Y6ScInN8 [C2/m], Ba(Y) (site 2 of 3), 1 in 12 by MACE-MPA-0 (machine-learned potential) => substitutional energy 5.05 eV
3R-MoS2 [R3m], 2D form, 2 layers by optB88-vdW => cleavage energy 0.47 J/m2
hcp Ni(11-20) [P63/mmc], 7.5 Å film by PET-OMat-S (machine-learned potential) => surface energy γ 2.38 J/m2 [lab value: Ni (Fm-3m): mean surface energy = 2.28 J/m² (solid-vapor surface)]
Sn4Ge3 [C2/m], (001) surface, 6.2 Å film by r2SCAN meta-GGA (remark: doubtful: it includes the strain energy of another functional's geometry) => surface energy γ 0.23 J/m2